Simulation summary

Within PW91, a 2D sheet of In1 S1 is found to have an ionization energy of 6.39 eV. Within SCAN, a 2D sheet of Ge1 Sb2 Se4 (remark: doubtful) is found to have an ionization energy of 5.88 eV. Within AM05, a sheet of MnBi2S4 (-1% biaxial strain in its plane) is found to have an ionization energy of 5.33 eV. Within WC, a 2D sheet of Al2 Mg1 Se4 is found to have an ionization energy of 4.90 eV. A 2D sheet of Br6 Cr1 Ga1 was studied in DFT-PBEsol, where its ionization energy equals 6.42 eV. Within DFT-r2SCAN, a 2D sheet of Cd1 I2 (+2% biaxial strain in its plane) is found to have an ionization energy of 6.83 eV. A sheet of Bi2SeTe2 was studied in BLYP, where its ionization energy equals 5.38 eV. Within DFT-PBE, a sheet of SnO is found to have an ionization energy of 5.35 eV.